Calculated properties

Crystal; Space group; Case; Method; Remark; Highest zone-center phonon [cm⁻¹]
anti-ThCr2Si2-type Gd2BiO2; -; -; MACE-MPA-0 (machine-learned potential); without LO-TO splitting; 498
Cu2Bi2O2SSe; P4mm; -; rVV10; without LO-TO splitting; 409
orthorhombic Ba2PtO4; Cmmm; -; SG4; without LO-TO splitting; 519
laitakarite (Bi4Se3); -; uniaxial strain ε = -3% along [1-100]; GFN1-xTB (tight binding); without LO-TO splitting; 193